rev-vdW-DF2 predicts that Zn2Al2S2Se3 (P-3m1) has a V/N of 21 Å^3/atom.
SevenNet-l3i5 (machine-learned potential) gives LaPt4CuGa2 (C2/m) (-0.75% biaxial strain in the (001) plane) a V/N of 17 Å^3/atom.
PET-OMat-S (machine-learned potential) predicts that W2Hf2C3 (C2/m) has a V/N of 13 Å^3/atom.
PBEsol gives tetragonal InSc5N6 (P4/mmm) (-1% (001) biaxial strain) a V/N of 11 Å^3/atom.